{"compound": "H-saturated 4H-SiC(000-1)", "system": "neutral P atom on Si's site, surface cell area 0.98 nm²", "method": "r2SCAN+rVV10", "Bader charge of the P atom (in the second atomic layer) [e]": 2.63, "Bader charge of the P atom (in the fourth atomic layer) [e]": 2.51, "Bader charge of the P atom (in the sixth atomic layer) [e]": 2.44}
{"compound": "o-hafnium oxide", "space_group": "Pca21", "system": "interstitial P", "method": "r2SCAN", "Q_Bader(P), q = +5 [e]": 3.80, "Q_Bader(P), q = +3 [e]": 2.48, "Q_Bader(P), q = +1 [e]": 1.08, "Q_Bader(P), q = -1 [e]": -0.22, "Q_Bader(P), q = -3 [e]": -1.35}
{"compound": "ScAl7N8", "space_group": "Cm", "system": "P on the Al site, ordered alloy, Wyckoff position 2a, coordinated by 4 N at an average distance of 1.91 Å", "method": "r2SCAN", "Q_Bader(P), q = +2 [e]": 3.45, "Q_Bader(P), q = 0 [e]": 1.93, "Q_Bader(P), q = -1 [e]": 1.26, "Q_Bader(P), q = -2 [e]": 0.61, "Q_Bader(P), q = -4 [e]": -0.81}
{"compound": "HZO", "space_group": "P-1", "system": "interstitial P, chemically ordered alloy", "method": "r2SCAN", "Q_Bader(P), q = +5 [e]": 3.77, "Q_Bader(P), q = +3 [e]": 2.44, "Q_Bader(P), q = +1 [e]": 1.00, "Q_Bader(P), q = -1 [e]": -0.20, "Q_Bader(P), q = -3 [e]": -1.26}
{"compound": "magnesium oxide", "system": "P on the O site", "method": "r2SCAN", "Q_Bader(P), q = +5 [e]": 2.18, "Q_Bader(P), q = +3 [e]": 0.59, "Q_Bader(P), q = +1 [e]": -1.18, "Q_Bader(P), q = 0 [e]": -1.73, "Q_Bader(P), q = -1 [e]": -2.34}
{"compound": "aluminum antimonide", "system": "interstitial P", "method": "r2SCAN+rVV10", "Q_Bader(P), q = +1 [e]": -1.11, "Q_Bader(P), q = 0 [e]": -1.63, "Q_Bader(P), q = -1 [e]": -1.72}
{"compound": "rutile MgF2", "space_group": "P42/mnm", "system": "interstitial P", "method": "r2SCAN", "Q_Bader(P), q = +5 [e]": 4.05, "Q_Bader(P), q = +3 [e]": 2.43, "Q_Bader(P), q = +2 [e]": 1.56, "Q_Bader(P), q = +1 [e]": 0.72, "Q_Bader(P), q = 0 [e]": 0.04, "Q_Bader(P), q = -1 [e]": -0.71}
{"compound": "paratellurite (tellurium dioxide)", "system": "P on the Te site", "method": "r2SCAN", "Q_Bader(P), q = +1 [e]": 3.88, "Q_Bader(P), q = 0 [e]": 3.87, "Q_Bader(P), q = -1 [e]": 3.86}